Computed values

LDA gives BaRh₂Zn(112̄0) surface (R3̄m) (8.8 Å thick film) a work function Φ of 3.6 eV.

WC gives Ni₂HfGe₂(100) surface (P4/nmm) (7.5 Å thick film) a work function Φ of 4.2 eV.

PBEsol predicts that the (010) surface of Y3Cu4Zn2 (C2/m) (8.5 Å film) has a work function Φ of 3.7 eV.

PBEsol predicts that La₂AsBi(112̄0) surface (R3̄m) (8.9 Å thick film) has a work function Φ of 3.5 eV.

vdW-DF3-opt1 predicts that the (10-10) surface of Rh2Al3 (P-3m1) (10.8 Å film) has a work function Φ of 4.6 eV.

TASK predicts that the (010) surface of RbCO2 (Pbam) (22.6 Å film) has a work function Φ of 3.5 eV.

HSEsol gives an atomically thin sheet of ScGeSe₃ (Cmc2₁) (number of layers: 2) a work function Φ of 5.7 eV.

HSE06 predicts that Ru₂Co₂CuAl₅(110) surface (P4/mmm) (8.4 Å thick film) has a work function Φ of 4.8 eV.

vdW-DF2 predicts that VMnFeAl(110) surface (F4̄3m) (4.0 Å thick film) (remark: doubtful) has a work function Φ of 4.3 eV.

Measurements on CrB2 (P6/mmm) find a work function of 3.1 eV (thermionic emission). HSE06 predicts that AlB2-type chromium diboride(101̄1) surface (9.6 Å thick film) (remark: doubtful: the run may have ended in a false, metastable or unconverged electronic or spin state) has a work function Φ of 4.9 eV.

r2SCAN predicts that the (100) surface of U2Fe2Sn (P4/mbm) (7.2 Å film) (remark: doubtful) has a work function Φ of 3.2 eV.

r2SCAN predicts that ScAu₅(010) surface (C2/m) (6.1 Å thick film) has a work function Φ of 4.6 eV.